Computed values

* germanium, N–O defect pair (N_Ge–Oᵢ), at the measured lattice, charge 0, spin 1/2, about C1 symmetry, nucleus: Ge with 4 Ge at 2.45 Å, 4.03 Å from the atom with the most spin, the lower in isotropic coupling's size of 2 such: PBEsol on HSE06 geometries (remark: rough, as it's sensitive to the k-mesh; the isotropic part lacks core polarization) ⁷³Ge isotropic HF parameter a -6.75 MHz, uniaxial part (A∥ − A_iso)/2 of the Ge-73 hyperfine tensor -1.88 MHz
* zinc-blende SiGe in No. 216, Ni at the Si position (Ni_Si), an ordered alloy, charge +1, spin 1/2, about C3v symmetry, nucleus: Ge with 4 Si at 2.40 Å, 6.04 Å from the atom with the most spin, mean of 3 alike: r2SCAN on HSE06 geometries (remark: sensitive to the k-mesh; the isotropic part lacks core polarization) ⁷³Ge isotropic HF parameter a -6.19 MHz, uniaxial part (A∥ − A_iso)/2 of the Ge-73 hyperfine tensor -1.61 MHz
* rutile germanium dioxide in No. 136, Au at the Ge position (Au_Ge), charge -1, spin 1, about D2h symmetry, nucleus: Ge with 6 O at 1.81 to 1.92 Å, 3.47 Å from the atom with the most spin, mean of 4 alike: r2SCAN on HSE06 geometries (remark: the isotropic part lacks core polarization) ⁷³Ge isotropic HF parameter a -5.92 MHz, uniaxial part (A∥ − A_iso)/2 of the Ge-73 hyperfine tensor -0.20 MHz
* 4H-silicon carbide, B–Ge defect pair (B_C–Ge_Si), 4H polytype, charge 0, spin 1/2, on the hexagonal site of Si and the quasi-cubic site of C, about C1 symmetry, nucleus: Ge with 3 C at 1.94 to 1.99 Å and 1 B at 2.01 Å, part of the defect, 2.01 Å from the atom with the most spin: r2SCAN on HSE06 geometries (remark: the isotropic part lacks core polarization) ⁷³Ge isotropic HF parameter a -0.37 MHz, uniaxial part (A∥ − A_iso)/2 of the Ge-73 hyperfine tensor -6.40 MHz